Calculated properties

- cubic Sc2O3 (Ia-3), interstitial P, in the growth that favours it most, with chemical potentials relative to the elements of 0 eV for P: r2SCAN with HSE06 band edges (remark: a lower state may be missing; an unsure finite-size correction; not checked against measurements) formation energy with Fermi level at valence band top (charge +5) -9.53 eV, formation energy with Fermi level at valence band top (charge +4) -6.60 eV, formation energy with Fermi level at valence band top (charge +3) -5.06 eV, formation energy with Fermi level in mid gap 3.48 eV
- 4H-SiC (P63mc), W on C's site, on the 2b site with 4 Si neighbours at a mean 1.88 Å, with the pure elements as reservoirs: hybrid DFT (HSE06) (remark: a hybrid suits this metal reservoir poorly; not checked against measurements) formation energy with Fermi level at valence band top (charge -1) 12.19 eV
- ceria (CeO2) (Fm-3m, #225), P_O, in the growth that favours it most, with chemical potentials relative to the elements of -1.75 eV for P and -3.28 eV for O: r2SCAN with HSE06 band edges (remark: a lower state may be missing; not checked against measurements) formation energy with Fermi level at valence band top (charge +1) 2.66 eV
- polar orthorhombic ZrO2, C_O, on the 4a site with 3 Zr + 1 O neighbours at a mean 2.23 Å, in the growth that favours it most, with chemical potentials relative to the elements of 0 eV for C and -4.59 eV for O: r2SCAN with HSE06 band edges (remark: not checked against measurements) formation energy with Fermi level at valence band top (charge +4) -6.70 eV, formation energy with Fermi level at valence band top (charge +3) -4.42 eV, formation energy with Fermi level at valence band top (charge +2) -1.65 eV, formation energy with Fermi level at valence band top (charge +1) 1.31 eV, formation energy with Fermi level at valence band top (charge 0) 4.28 eV, formation energy with Fermi level at valence band top (charge -1) 7.24 eV